Q: What does r2SCAN give for Pb3CdSnTe5 (R3m) (-0.8% biaxial strain in the (0001) plane)?
A: The conduction-band effective mass is 0.13 m₀.

In the lab, Nb2O5 (α) shows an electron mass of 4 m_e (oxygen-deficient, n-type, Seebeck effect).
Task: estimate the r2SCAN+rVV10 result for N-niobium pentoxide.
Answer: conduction-band effective mass 0.68 m₀

Task: estimate the HSE06+D3 result for AlGaS3 (R3m).
Answer: conduction-band effective mass 0.32 m₀

Q: What does r2SCAN give for SrPtH4 (Immm) (+3.38% shear strain between [001] and [100])?
A: The conduction-band effective mass is 0.30 m₀.